First-principles data

Task: estimate the r²SCAN with half a core hole result for an O atom (neighbours Ga at 1.84 Å (which has 4 O), In at 2.16 Å (6 O), Zn at 2.19 Å (5 O), In at 2.32 Å (6 O)) in amorphous InGaZnO4 of low density (5.53 g/cm³) (defect-free, quenched sample 2, 1 eV broadening, energy scale calibrated to ZnO's measured peak) (remark: not checked against measurements; a learned potential made the glass).
Answer: absolute height of the 1st of 2 peaks in the oxygen K-edge absorption spectrum 1.04 Mb and absolute height of the 2nd of 2 peaks in the oxygen K-edge absorption spectrum 1.20 Mb

Task: estimate the PBEsol (partly with r²SCAN force constants) + T-matrix and Boltzmann transport result for a niobium-on-hafnium substitution in baddeleyite-type HfO2 (+1 charge state, 1 × 10²⁰ defects per cm³, excluding scattering by free carriers, isotropic average) (remark: the same calculation in r2SCAN missed its lab check on dopants that give free carriers; the host's anharmonic force constants fit less well than usual).
Answer: lattice thermal conductivity at 300 K with defect scattering from the mass difference only 12.7 W/(m·K)

Task: estimate the RPBE result for Al in bcc Mo at the Σ = 3 symmetric tilt boundary, GB plane (112), rotation axis [1-10] (one solute per 0.73 nm² of boundary area) (remark: only its sign in r2SCAN was checked against measurements).
Answer: Rice-Wang ΔW_sep per solute, most favorable free-surface site on either side of the fracture (< 0 embrittling) -0.71 eV

Q: What does rev-vdW-DF2 give for InCl3/H(1 ML, fcc)/Ru(0001) (adsorbed without dissociation, 0.99/nm²) (remark: not checked against measurements; counts from the monomer, though the vapour can be largely dimers)?
A: The E_slab+ads − E_slab − E_ads,free is -0.83 eV.

Task: estimate the transition-state theory on HSE06-D3(BJ)//r²SCAN+rVV10 result for the reaction O-H* + Ge2H6 → O-GeH3* + GeH4 on a-SiO2 with a surface OH coverage of 4.1 per nm² (surface cell area 1.45 nm², p = 10 Pa) (remark: r2SCAN+rVV10 missed its lab check on sticking probabilities; one patch of a glass that a learned potential made; the slab has a lower form; with estimated vibrations).
Answer: base-10 logarithm of the unimolecular rate constant from the adsorbed state in s⁻¹ at 250 °C -8.8

Task: estimate the rev-vdW-DF2 result for one Zn atom filling a monovacancy 3.8 Å beneath the Ir(100) surface (remark: this method missed its lab check on pure metals; the real surface reconstructs, unlike this one).
Answer: Zn-for-Ir substitution energy vs. solid zinc and iridium 0.06 eV

Q: What does LAK ΔSCF on r²SCAN geometries give for the nearest metal to an H on metal at an O vacancy holding one H (charge -1; with two electrons trapped on metals) in amorphous indium-zinc oxide (1:5 In:Zn) (remark: not checked against measurements; a learned potential made the glass; without the cell's charged background, about 0.2 eV higher per unit of positive charge; most sites may ionize in a larger cell; most sites are probably less stable than at charge +1)?
A: The Zn 2p BE shift vs. the defect-free film's Zn mean (average of 4 Zn sites) is 0.34 eV, the lowest Zn 2p binding energy shift among 4 Zn sites with respect to the Zn average in the defect-free film is -0.13 eV and the ΔBE(Zn 2p) relative to the Zn mean in the defect-free film (max of 4 Zn sites) is 0.67 eV.

Task: estimate the transition-state theory on optB88-vdW//r²SCAN+rVV10 result for MoCl5 adsorbed on a full inhibitor layer of butylsilane (bound by SiH3(nBu) + H* → SiC4H11* + H2; 2.7 per nm²), less one molecule per cell, on a-Al2O3 with a surface OH coverage of 7.2 per nm² (surface cell area 1.11 nm², p = 10 Pa) (remark: not checked against measurements; one patch of a glass that a learned potential made; the slab has a lower form; with estimated vibrations).
Answer: log₁₀ of the equilibrium fractional surface coverage of the undissociated molecule at 400 °C, reactions excluded -4.5

Q: What does r²SCAN give for a Si dangling bond (backed by three N) with added OH near the interface of Si3N4 on the polar faces of GaN (1.0 Å from the N-face GaN (000-1) interface (interface 2) into the amorphous Si3N4) (remark: one site in one model; this method missed its lab check)?
A: The O-H bond length, charge state 0 is 0.967 angstrom, the harmonic O-H bond-stretching frequency, q = 0 is 3653 cm⁻¹, the anharmonic ν(O-H), q = 0 is 3425 cm⁻¹, the harmonic O–deuterium stretch wavenumber, q = 0 is 2660 cm⁻¹ and the anharmonic O-D stretching frequency, charge state 0 is 2539 cm⁻¹.

Task: estimate the ωB97M-V//r²SCAN+rVV10 result for the reaction SnH3* → SnH* + H2(g) (elimination from an adsorbed fragment; the group's H leaves with one of its own H atoms) at the two atoms of one dimer (Ge-SnH3 and Ge-H) on hydrogen-passivated (2×1) reconstruction of the silicon (001) surface, outside the reaction site (surface supercell of 2.36 nm²) (remark: not checked against measurements; a higher saddle may lie on the way; the surface rearranged as it relaxed).
Answer: reaction barrier 1.54 eV and energy barrier of the reverse surface reaction, from adsorbed products 0.93 eV

Task: estimate the optB88-vdW//rev-vdW-DF2 result for the reaction cyclo[C(CH3)CH2CH2CH2CH2]* → cyclo[C(CH3)CH2CH2CH2CH]* + H* on Al/Sc-terminated Al3Sc(111) (remark: not checked against measurements).
Answer: ΔE of reaction with adsorbates at infinite separation -0.17 eV

Q: What does r²SCAN+rVV10 give for the etch step HF(g) → F (on 3 Rh) + H (on 3 Rh) (HF breaking its H-F bond) on clean Rh(111) surface (cell area 0.99 nm²) (remark: not checked against measurements; r2SCAN+rVV10's magnetism here may be an artefact)?
A: The activation energy E_a, referenced to the adsorbed state is 0.56 eV, the E_TS relative to the separated reactants is 0.28 eV, the reverse barrier is 0.91 eV and the overall activation energy, taken as the largest climb from any state to a later one is 0.56 eV.

Q: What does r²SCAN+rVV10//rev-vdW-DF2 give for the surface reaction Mo(NH)(OH)(ads) → Mo(OH)N(ads) + H(ads) on the Mo/N-terminated (001) plane of β-Mo2N (remark: this method puts whole depositions too far uphill)?
A: The ΔE of reaction with adsorbates at infinite separation is 0.21 eV.

Q: What does r²SCAN+rVV10 give for the reaction Br* + H* → HBr(g) (recombinative desorption) at the two atoms of one dimer (Si-Br and Si-H) on Si(001) 2x1 (rest of the surface covered with Cl) (simulation cell of area 2.36 nm²)?
A: The zero-point correction to the reaction energy (to the separated products) is -0.09 eV.

Q: What does r²SCAN give for an O vacancy near the interface of amorphous Al2O3 on amorphous InGaZnO4 (0.2 Å into the amorphous InGaZnO4 from interface 1, at a site bonded to 1 Al + 1 Ga + 1 Zn, Fermi level at the VBM of amorphous InGaZnO4, against O2 molecules) (remark: one site in one model; a lower structure may be missing; not checked against measurements)?
A: The formation energy of the +2 charge state is 0.25 eV.

Q: What does HSE give for Nb substitutional at the Hf site of freestanding single-layer 1T-HfS2 (remark: a lower bound, as the guest's own compounds aren't counted; not checked against measurements)?
A: The neutral defect formation energy (Hf-rich, Nb from bcc Nb) is 2.37 eV and the neutral defect formation energy (S-rich, Nb from bcc Nb) is -2.95 eV.